one Ar atom on free-standing monolayer h-BN with a six-atom hole (one ring) whose 6 rim atoms each carry one H was studied in HSE06-D3(BJ) on r2SCAN+rVV10 geometries (remark: r2SCAN+rVV10 missed its lab check on the few such cases measured), where its physisorption energy (negative if bound) equals -0.092 eV.
The reaction InCH3(g) → InCH3* (adsorption of a growth species) on clean GaN(10-10) surface (1.32 nm² cell) was studied in rev-vdW-DF2//r2SCAN+rVV10 (remark: not checked against measurements), where its adsorption energy (negative values indicate binding) equals -1.99 eV.
one He atom on free-standing monolayer 1H-WS2 with one S vacancy in the upper face was studied in rev-vdW-DF2 on r2SCAN+rVV10 geometries (remark: r2SCAN+rVV10 missed its lab check on the few such cases measured), where its adsorption energy (in its physisorption well on the upper side, negative if bound) equals -0.034 eV.
The reaction Sb2(g) → Sb2* (adsorption of a growth species) on unpassivated, adsorbate-free Si(001) surface, 2×1 (2.36 nm² cell) was studied in HSE06-D3(BJ)//r2SCAN+rVV10 (remark: not checked against measurements), where its adsorption energy (negative values indicate binding) equals -4.88 eV.
Within rev-vdW-DF2//r2SCAN+rVV10, AlMe2Cl/Ge(110):H with one H on every top Ge atom (coverage 0.74 per nm², intact) (remark: not checked against measurements) is found to have an adsorption energy referenced to ½ [Me2AlCl]2 of 0.13 eV.
atomic S on the Si-terminated tetragonal MoSi2(112) surface (1.2 S atoms/nm², most stable site) was studied in r2SCAN+rVV10 on rescaled rev-vdW-DF2 geometries (remark: the same calculation in rev-vdW-DF2 missed its lab check on pure metals), where its adsorption energy of S relative to H$_2$S(g) − H$_2$(g) (negative = exothermic) equals -1.33 eV.
AlCl3 adsorbed on α-quartz SiO2(10-10) with 7.6 vicinal silanols per nm² (coverage 0.76 per nm², intact) was studied in rev-vdW-DF2//r2SCAN+rVV10 (remark: the same calculation in r2SCAN+rVV10 missed its lab check), where its E$_{ad}$ referenced to 0.5 Al$_2$Cl$_6$ equals -0.91 eV.
Al(CH3)3 on a clean TiC(100) slab (coverage 0.82 per nm², intact) was studied in r2SCAN+rVV10 (remark: this method missed its lab check), where its adsorption energy relative to ½ Al2Me6 equals -1.36 eV.
Within rev-vdW-DF2, AlMe2Cl adsorbed on bare TiN(111), ending in Ti (coverage 1.08 per nm², intact) (remark: the same calculation in r2SCAN+rVV10 missed its lab check; the program warned about an electronic state; may include a change of the slab's magnetic state; at best metastable, as a reacted form is lower in r2SCAN+rVV10) is found to have an adsorption energy referenced to ½ [Me2AlCl]2 of -2.22 eV.
AlMe3 adsorbed on bare GaAs(110) (coverage 0.74 per nm², intact) was studied in r2SCAN+rVV10 (remark: this method missed its lab check), where its adsorption energy relative to ½ Al2Me6 equals -0.68 eV.
AlMe3 adsorbed on bare tetragonal SrTiO3(001), TiO2-ended (coverage 0.83 per nm², intact) was studied in HSE06-D3//r2SCAN+rVV10 (remark: not checked against measurements; the real surface's reconstruction is left out; at best metastable, as a reacted form is lower in r2SCAN+rVV10), where its adsorption energy relative to ½ Al2Me6 equals -2.16 eV.
Within ωB97M-V//r2SCAN+rVV10, AlCl3 adsorbed on bare rutile GeO2(110) (coverage 0.93 per nm², intact) (remark: not checked against measurements; depends on the slab's thickness) is found to have an E$_{ad}$ referenced to 0.5 Al$_2$Cl$_6$ of -2.11 eV.